Calculated properties

At the optB88-vdW on rev-vdW-DF2 geometries level, an ordered monolayer of the sulfonic acid C18H38O3S (R-SO3H → RSO3* + ½ H2, R = octadecyl) on adsorbate-free W(110) surface (packing density 3.54 molecules/nm², 1 per supercell) (remark: not checked against measurements; noisy by about 0.05 eV) shows a work function Φ of the uncoated substrate of 5.06 eV.

According to rev-vdW-DF2, an ordered monolayer of the sulfonic acid C6H6O3S (R-SO3H → RSO3* + ½ H2, R = phenyl) on adsorbate-free Al(111) surface (packing density 4.15 molecules/nm², 2 per supercell) (remark: not checked against measurements) has a work function Φ of the uncoated substrate of 4.23 eV.

According to optB88-vdW on rev-vdW-DF2 geometries, an ordered monolayer of the alcohol C10H5F17O (R-OH → RO* + ½ H2, R = 1H,1H,2H,2H-perfluorodecyl) on adsorbate-free Cu(111) surface (packing density 3.04 molecules/nm², 1 per supercell) (remark: not checked against measurements; noisy by about 0.05 eV) has a work function Φ of the uncoated substrate of 5.06 eV.

According to BEEF-vdW on rev-vdW-DF2 geometries, an ordered monolayer of the thiol C6H5F9S (R-SH → RS* + ½ H2, R = 1H,1H,2H,2H-perfluorohexyl) on adsorbate-free Ir(111) surface (packing density 2.24 molecules/nm², 1 per supercell) (remark: not checked against measurements) has a work function Φ of the uncoated substrate of 5.72 eV.

At the optB88-vdW on rev-vdW-DF2 geometries level, an ordered monolayer of the alcohol C18H38O (R-OH → RO* + ½ H2, R = octadecyl) on adsorbate-free Ta(110) surface (packing density 3.72 molecules/nm², 2 per supercell) (remark: not checked against measurements; noisy by about 0.05 eV) shows a work function Φ of the uncoated substrate of 4.99 eV.

According to optB88-vdW on rev-vdW-DF2 geometries, an ordered monolayer of the phosphonic acid C10H6F17O3P (R-PO(OH)2 → RPO3H* + ½ H2, R = 1H,1H,2H,2H-perfluorodecyl) on adsorbate-free Pd(111) surface (packing density 2.54 molecules/nm², 1 per supercell) (remark: not checked against measurements; r2SCAN+rVV10's magnetism here may be an artefact; noisy by about 0.05 eV) has a work function Φ of the uncoated substrate of 5.60 eV.

At the BEEF-vdW on rev-vdW-DF2 geometries level, an ordered monolayer of the carboxylic acid C9H18O2 (R-COOH → RCOO* + ½ H2, R = octyl) on bare θ-TaN(0001), ending in Ta (3.84 molecules per nm², 2 per cell) (remark: not checked against measurements) shows a work function Φ of the uncoated substrate of 5.25 eV.

At the BEEF-vdW on rev-vdW-DF2 geometries level, an ordered monolayer of the amine C18H39N (R-NH2 → RNH2*, R = octadecyl) on β-Mo₂N, clean (001) surface (packing density 3.69 molecules/nm², 2 per supercell) (remark: not checked against measurements; r2SCAN+rVV10's magnetism here may be an artefact) shows a work function Φ of the uncoated substrate of 4.06 eV.

According to optB88-vdW on rev-vdW-DF2 geometries, an ordered monolayer of the thiol C8H18S (R-SH → RS* + ½ H2, R = octyl) on unmodified TiC (100) surface (packing density 4.29 molecules/nm², 2 per supercell) (remark: not checked against measurements; noisy by about 0.05 eV) has a work function Φ of the uncoated substrate of 4.70 eV.

At the rev-vdW-DF2 level, an ordered monolayer of the phosphonic acid C12H27O3P (R-PO(OH)2 → RPO3H* + H*, R = dodecyl, H* on a surface anion) on unmodified RuO₂ (110) surface (packing density 5.1 molecules/nm², 2 per supercell) (remark: not checked against measurements; r2SCAN+rVV10's magnetism here may be an artefact) shows a work function Φ of the uncoated substrate of 5.69 eV.

According to optB88-vdW on rev-vdW-DF2 geometries, an ordered monolayer of the phosphonic acid C12H24F3O3P (R-PO(OH)2 → RPO3H* + ½ H2, R = 12,12,12-trifluorododecyl) on adsorbate-free Au(111) surface (packing density 4.58 molecules/nm², 1 per supercell) (remark: not checked against measurements; noisy by about 0.05 eV; without the herringbone reconstruction) has a work function Φ of the uncoated substrate of 5.46 eV.

At the rev-vdW-DF2 level, an ordered monolayer of the sulfonic acid C10H5F17O3S (R-SO3H → RSO3* + ½ H2, R = 1H,1H,2H,2H-perfluorodecyl) on adsorbate-free Pt(111) surface (packing density 3.75 molecules/nm², 1 per supercell) (remark: not checked against measurements) shows a work function Φ of the uncoated substrate of 5.99 eV.

At the optB88-vdW on rev-vdW-DF2 geometries level, an ordered monolayer of the thiol C6H6S (R-SH → RS* + ½ H2, R = phenyl) on adsorbate-free Rh(111) surface (packing density 4.02 molecules/nm², 2 per supercell) (remark: not checked against measurements; noisy by about 0.05 eV) shows a work function Φ of the uncoated substrate of 5.46 eV.

At the optB88-vdW on rev-vdW-DF2 geometries level, an ordered monolayer of the alkyne C20H38 (R-C≡CH → RCC* + ½ H2, R = octadecyl) on bare Ni(111) (4.81 molecules per nm², 1 per cell) (remark: not checked against measurements; noisy by about 0.05 eV) shows a work function Φ of the uncoated substrate of 5.39 eV.